First-principles data

1. orthorhombic InBr(010) covered by α-W(110), coincidence cell 2: r2SCAN+rVV10 (remark: this method failed a lab check: work of separation) work of separation per unit area 1.04 J m-2
2. cubic BaSnO3(110) covered by NaCl-type TbN(100): r2SCAN+rVV10 work of separation per unit area 1.23 J m-2, shortest interfacial contact distance 2.19 Å, interface dipole (ID) -1.16 eV
3. P63/mmc Lu(10-10) on P42/nmc ZrO2(001), fit 2: r2SCAN+rVV10 (remark: this method failed a lab check: work of separation) work of separation per unit area 2.21 J m-2
4. cubic SrTe(100) covered by face-centered cubic Au(111): r2SCAN+rVV10 (remark: this method failed a lab check: work of separation) work of separation per unit area 0.961 J m-2
5. cubic ScPdSb(100) covered by cubic LaCd(100), coincidence cell 2: r2SCAN+rVV10 (remark: this method failed a lab check: work of separation) work of separation per unit area 2.04 J m-2
6. CsCl-type VTc(100) covered by hexagonal Mg(10-11), coincidence cell 3: r2SCAN+rVV10 work of separation per unit area 3.39 J m-2, shortest interfacial contact distance 2.75 Å, contact potential across the interface -0.0928 eV
7. monoclinic NdNbO4(010) covered by t-HfO2(100): r2SCAN+rVV10 work of separation per unit area 1.74 J m-2, shortest interfacial contact distance 2.19 Å, interface dipole (ID) 0.115 eV
8. B3 BeTe(110) covered by B2 PrHg(110): r2SCAN+rVV10 (remark: this method failed a lab check: work of separation) work of separation per unit area 1.17 J m-2